When the Ag₂PrSi₂ (112) surface in I4/mmm is calculated with r²SCAN, the E_surf is 1.2 J m-2. When the (111) surface of Ca2Au6Si in Fm-3m is calculated with r²SCAN (remark: perhaps lowered by a distortion), the E_surf is 0.7 J m-2.